{"compound": "K6HgSe4", "space_group": "P63mc, No. 186", "method": "r²SCAN+rVV10", "highest piezoelectric coupling k² for thickness-longitudinal vibration [%]": 11.0, "maximum longitudinal piezoelectric strain coefficient [pC/N]": 37.6, "maximum longitudinal piezoelectric stress coefficient [C m⁻²]": 0.44, "maximum e31,f [C m⁻²]": 0.47, "largest g_33 over all crystal orientations [mV m/N]": 413.7, "maximum energy harvesting figure of merit e31,f²/ε [GPa]": 2.8}
{"compound": "LiCuAl2Si", "space_group": "P3m1", "method": "r²SCAN", "ω_max(Γ) without LO-TO splitting [cm^-1]": 374, "frequency of the lowest-lying optical mode [cm^-1]": 128, "phonon ω_rms [cm^-1]": 243}